## intermetallic Zr2Ni17 (R-3m)
r²SCAN results
Zr 4d projected DOS at the Fermi level (states/eV per Zr atom): 0.41
Ni 3d projected DOS at the Fermi level (states/eV per Ni atom): 0.99

## intermetallic La2Ir5Ga2 (R-3m)
r²SCAN results
La 5d projected DOS at the Fermi level (states/eV per La atom): 0.51
La 4f projected DOS at the Fermi level (states/eV per La atom): 0.070
Ir 5d projected DOS at the Fermi level (states/eV per Ir atom): 0.57
Ga 4s projected DOS at the Fermi level (states/eV per Ga atom): 0.034
Ga 4p projected DOS at the Fermi level (states/eV per Ga atom): 0.31

## Ba2As2Se5 (Cc)
r2SCAN+rVV10 results
Ba 5d projected DOS at the Fermi level (states/eV per Ba atom): 0.028
As 4s projected DOS at the Fermi level (states/eV per As atom): 0.020
As 4p projected DOS at the Fermi level (states/eV per As atom): 0.58
Se 4p projected DOS at the Fermi level (states/eV per Se atom): 0.14

## strontium palladium zinc antimonide (Sr2Pd4ZnSb3) (P-4m2)
r²SCAN results
Sr 4d projected DOS at the Fermi level (states/eV per Sr atom): 0.40
Pd 4d projected DOS at the Fermi level (states/eV per Pd atom): 0.28
Zn 3d projected DOS at the Fermi level (states/eV per Zn atom): 0.005
Sb 5s projected DOS at the Fermi level (states/eV per Sb atom): 0.029
Sb 5p projected DOS at the Fermi level (states/eV per Sb atom): 0.51

## intermetallic Y2TaPd9 (P4/mmm)
r²SCAN results
Y 4d projected DOS at the Fermi level (states/eV per Y atom): 0.13
Ta 5d projected DOS at the Fermi level (states/eV per Ta atom): 0.33
Pd 4d projected DOS at the Fermi level (states/eV per Pd atom): 0.032

## inverse Heusler Mn2CoSi (F-43m)
r²SCAN results
Mn 3d projected DOS at the Fermi level (states/eV per Mn atom): 0.70
Co 3d projected DOS at the Fermi level (states/eV per Co atom): 0.18
Si 3p projected DOS at the Fermi level (states/eV per Si atom): 0.13

## intermetallic La5YMg4 (P4/mmm)
r²SCAN results
La 5d projected DOS at the Fermi level (states/eV per La atom): 1.17
La 4f projected DOS at the Fermi level (states/eV per La atom): 0.11
Y 4d projected DOS at the Fermi level (states/eV per Y atom): 0.78

## Ti14TaNb (Amm2)
r²SCAN results
Ti 3d projected DOS at the Fermi level (states/eV per Ti atom): 0.84
Ta 5d projected DOS at the Fermi level (states/eV per Ta atom): 0.57
Nb 4d projected DOS at the Fermi level (states/eV per Nb atom): 0.64

## nickel palladium telluride (NiPd3Te8) (C2/m)
r2SCAN+rVV10 results
Ni 3d projected DOS at the Fermi level (states/eV per Ni atom): 0.62
Pd 4d projected DOS at the Fermi level (states/eV per Pd atom): 0.30
Te 5s projected DOS at the Fermi level (states/eV per Te atom): 0.032
Te 5p projected DOS at the Fermi level (states/eV per Te atom): 0.46

## barium copper silver antimonide (Ba2Cu3AgSb4) (P-4m2)
r2SCAN+rVV10 results
Ba 5d projected DOS at the Fermi level (states/eV per Ba atom): 0.18
Cu 3d projected DOS at the Fermi level (states/eV per Cu atom): 0.16
Ag 4d projected DOS at the Fermi level (states/eV per Ag atom): 0.097
Sb 5s projected DOS at the Fermi level (states/eV per Sb atom): 0.031
Sb 5p projected DOS at the Fermi level (states/eV per Sb atom): 0.51

## La4Sb2N2S (C2/m)
r2SCAN+rVV10 results
La 5d projected DOS at the Fermi level (states/eV per La atom): 0.068
La 4f projected DOS at the Fermi level (states/eV per La atom): 0.017
Sb 5s projected DOS at the Fermi level (states/eV per Sb atom): 0.007
Sb 5p projected DOS at the Fermi level (states/eV per Sb atom): 0.23
N 2p projected DOS at the Fermi level (states/eV per N atom): 0.028
S 3p projected DOS at the Fermi level (states/eV per S atom): 0.004

## tetragonal Heusler Rh2FeSn
r²SCAN results
Rh 4d projected DOS at the Fermi level (states/eV per Rh atom): 0.23
Fe 3d projected DOS at the Fermi level (states/eV per Fe atom): 0.29
Sn 5s projected DOS at the Fermi level (states/eV per Sn atom): 0.022
Sn 5p projected DOS at the Fermi level (states/eV per Sn atom): 0.16